First-principles data

A surface Si atom (bonded to 3 N, and to O of the adsorbate; 0.2 Å below the adsorbate-free surface's top heavy atom) beside reacted Mo(CO)6 (split into C5MoO5 (on N and Si) and CO (on N and Si)) on beta-Si₃N₄ (0001) (clean surface) (coverage 0.67 per nm²) was studied in r2SCAN+rVV10 (remark: the surface is metastable, as it has a lower form; other products may be lower), where its shortest bond length Si-N equals 1.73 Å, its longest bond length Si-N equals 1.77 Å and its bond length Si-O (to the adsorbate) equals 1.66 Å.